DFT results

Task: estimate the r2SCAN meta-GGA result for the (100) surface of Li2Cu8Mg2As4S13 (I222).
Answer: ionization potential 5.02 eV